First-principles data

Task: estimate the r2SCAN+SOC result for TaNb2C2 [R-3m].
Answer: atomic volume 12.9 Å3/atom

Task: estimate the PBEsol+DMFT result for a cobalt-for-ruthenium substitution in RuPdGa2 [Fm-3m, No. 225] (1 out of 8).
Answer: max. long-lived d moment (PM state) 0.418 μB and largest instantaneous d-electron local moment 1.446 μB

Task: estimate the DFT-r2SCAN result for a zirconium-for-titanium substitution (site 4 of 4) in ordered Hf0.125Ti0.875N [C2/m, No. 12] (1 out of 21).
Answer: density of states within about 0.4 eV of the Fermi energy 0.410 states/eV per atom

Q: What does evGW0@r2SCAN give for an antimony-for-selenium substitution (site 2 of 2) in Se2S [P21, No. 4] (1 out of 24)?
A: The calculated largest spacing between adjacent energy levels near the Fermi level is 1.304 eV and the calculated energy of the lowest unoccupied state relative to the highest occupied state is 1.304 eV.

Task: estimate the DFT-PBEsol result for a neutral Ti vacancy in Mg2TiO4 [Pbam] (28-atom cell).
Answer: total spin magnetic moment of the cell 3.938 μB and largest on-site spin moment 0.536 μB

Q: What does DFT-PBEsol give for neutral antisite ruthenium on the silicon sublattice (11-fold site) in Ru2Ni5Ge2Si2 [P3m1, No. 156] (33-atom cell, chemical potentials of the pure elements)?
A: The defect formation enthalpy ΔH_f is 2.74 eV.

Q: What does DFT-HSE06 give for neutral antisite antimony on the phosphorus sublattice (site 3 of 3) in Al2B2P3Sb [R3m, No. 160] (32-atom cell, chemical potentials of the pure elements) (remark: doubtful: it includes the strain energy of another functional's geometry)?
A: The defect formation enthalpy ΔH_f is 0.37 eV.

Task: estimate the DFT-r2SCAN result for neutral antisite tantalum on the niobium sublattice (6-fold site) in ordered Ta0.5Nb0.5N [P321, No. 150] (36-atom cell, chemical potentials of the pure elements).
Answer: defect formation enthalpy ΔH_f -0.05 eV